{"formula": "Ni (111) on top of BaO-terminated BaZrO3 (001)", "xc": "r2SCAN+rVV10 with HSE06 band edges", "electron barrier [eV]": 1.83}
{"formula": "ML InSe/NiSi2 (111)", "xc": "r2SCAN+rVV10 with HSE06 band edges", "remark": "this method failed a lab check: a barrier's change between two contacts, against spectra", "electron barrier [eV]": 0.500, "hole barrier [eV]": 1.91}
{"formula": "ErSb (100) [Fm-3m]/RbHgF3 (100) [Pm-3m] interface, coincidence cell 4", "xc": "r2SCAN+rVV10 with HSE06 band edges", "remark": "this method failed a lab check: a barrier's change between two metals on one substrate; 4f levels left out", "electron barrier [eV]": -0.0779, "hole barrier [eV]": 2.30}
{"formula": "Sn (100) [I4_1/amd]/CaO (100) [Fm-3m] interface", "xc": "r2SCAN+rVV10 with HSE06 band edges", "remark": "this method failed a lab check: a barrier's change between two metals on one substrate", "electron barrier [eV]": 2.51, "hole barrier [eV]": 2.81}
{"formula": "Os (10-11) [P6_3/mmc]/YScO3 (110) [Pnma] interface", "xc": "r2SCAN+rVV10 with HSE06 band edges", "remark": "this method failed a lab check: a barrier's change between two metals on one substrate", "electron barrier [eV]": 2.96, "hole barrier [eV]": 3.34}
{"formula": "ML SnS/Cu (111)", "xc": "r2SCAN+rVV10 with HSE06 band edges", "remark": "this method failed a lab check: a barrier's change between two contacts, against spectra", "electron barrier [eV]": 0.891, "hole barrier [eV]": 1.25}
{"formula": "LaMg2 (100) [Fd-3m]/Cu2WS4 (001) [I-42m] interface", "xc": "r2SCAN+rVV10 with HSE06 band edges", "remark": "this method failed a lab check: a barrier's change between two metals on one substrate", "electron barrier [eV]": 0.491, "hole barrier [eV]": 1.81}
{"formula": "P63/mcm Zr5Ge3(10-10) on I-42d CdGeAs2(110)", "xc": "r2SCAN+rVV10 with HSE06 band edges", "remark": "this method failed a lab check: a barrier's change between two metals on one substrate", "electron barrier [eV]": -0.182, "hole barrier [eV]": 0.636}